VMoIrSi (space group F-43m) by DFT (r2SCAN) → theoretical band gap 0.0 eV
ordered Zr0.5Ti0.5Co (space group Cmcm) by DFT (r2SCAN) → interband ε2 (0.5 eV) 36, interband ε2 (0.75 eV) 22, interband ε2 (1 eV) 17, interband ε2 (1.25 eV) 13, interband ε2 (1.5 eV) 16, interband ε2 (2 eV) 19